First-principles data

Task: estimate the r²SCAN+rVV10//rev-vdW-DF2 result for the formation of Mo(NH2)* and N(CH3)2* from Mo(N(CH3)2)(NH2)* on the Mo/N-terminated (001) facet of β-phase Mo2N (remark: the same calculation in rev-vdW-DF2 missed its lab check; the saddle has no imaginary mode on a rigid slab; an earlier saddle may be higher).
Answer: intrinsic activation energy of the surface step, from the adsorbed reactant 1.25 eV

Task: estimate the DFT-PBEsol result for a W vacancy in a stack of monoclinic HfO2(010) between W(110) electrodes with 5.6 more O per nm² (outermost electrode layer at interface 1, site coordinated by 1 O + 10 W, 9.4×10¹³ cm⁻²) (remark: one site in one model; only its sign was checked against measurements).
Answer: change in n-type Schottky barrier height, ΔSBH_n (positive with rising EWF) -0.08 eV

Task: estimate the r²SCAN ΔSCF result for interstitial H in h-BN (P63/mmc) (at the measured lattice, charge +1, atom: B with 3 N at 1.42 to 1.53 Å, 2.0 Å from the defect) (remark: such values missed their lab check, which had only other elements).
Answer: B 1s core-level shift relative to the perfect crystal 1.71 eV, initial-state component of the boron 1s XPS chemical shift, referenced to the defect-free host 1.78 eV and screening contribution to the B 1s binding-energy shift with respect to the pristine crystal -0.07 eV

Task: estimate the transition-state theory on r²SCAN+rVV10 (no better than guessing on published processes) result for the initial uptake of bis(cyclopentadienyl)dihydridomolybdenum after the inhibitor bis(dimethylamino)dimethylsilane (100 Pa; a layer with a one-molecule gap in each cell wherever it stays) on bare TiN(100) versus amorphous Al2O3 with 7.2 OH per nm² (precursor at 10 Pa) (remark: this method missed its lab check on sticking probabilities; first steps on ideal surfaces, not a film's selectivity; one patch of a glass that a learned potential made; the slab has a lower form; this approach missed its lab check on selectivity; uptake on TiN(100) may be too high).
Answer: log10 of the uptake rate on TiN(100) over that on Al2O3 at 150 °C 15.8